Crystal	Symmetry	Case	Functional	Remark	Result	experimental value
CeHf3Si4	Pm	-	DFT-PBEsol	doubtful	D(E) averaged from about 0.2 eV below to about 0.2 eV above E_F 0.659 states/eV per atom	-
CrNbN2	P-6m2	-	optB88-vdW	-	D(E) averaged from about 0.2 eV below to about 0.2 eV above E_F 0.662 states/eV per atom; ⟨v_F⟩ 2.134 10⁵ m/s; spin polarisation of the electronic states near the Fermi level 61.06 %; largest local spin magnetic moment μ_spin 0.715 Bohr magnetons	-
FeCo3PtNi3	P-4m2	-	DFT-PBE	-	D(E) averaged from about 0.2 eV below to about 0.2 eV above E_F 0.986 states/eV per atom; spin polarisation of the electronic states near the Fermi level -62.03 %; largest local spin magnetic moment μ_spin 2.686 Bohr magnetons	-
Bi2Cd	I4/mmm	-	DFT (LDA)	-	D(E) averaged from about 0.2 eV below to about 0.2 eV above E_F 0.573 states/eV per atom	-
NbZrO4	P4/mmm	+1.2% axial strain in the [110] direction	TPSS	-	D(E) averaged from about 0.2 eV below to about 0.2 eV above E_F 0.725 states/eV per atom	-
Pr	Fm-3m	-	LDA (VWN)	-	D(E) averaged from about 0.2 eV below to about 0.2 eV above E_F 6.361 states/eV per atom; ⟨v_F⟩ 1.388 10⁵ m/s; spin polarisation of the electronic states near the Fermi level 70.12 %; largest local spin magnetic moment μ_spin 1.614 Bohr magnetons	Pr (α-dcph, P63/mmc): ordered moment 0.36 μB (for Pr)
PbGe	I-4m2	in the unit cell of PbSn	DFT-PBE	-	D(E) averaged from about 0.2 eV below to about 0.2 eV above E_F 0.695 states/eV per atom; ⟨v_F⟩ 9.772 10⁵ m/s	-
ordered InP0.5Sb0.5	R-3m	-	rSCAN	-	D(E) averaged from about 0.2 eV below to about 0.2 eV above E_F 0.453 states/eV per atom; ⟨v_F⟩ 8.062 10⁵ m/s	-